{"formula": "MgV2O2F6", "sg": "C2", "xc": "r²SCAN+U shifted to the HSE06 gap", "refractive index at long wavelengths": 1.74, "electronic permittivity": 3.03, "refractive index at 589 nm": 1.80, "birefringence at long wavelengths": 0.302, "birefringence at 589 nm": 0.369, "Abbe number": 14}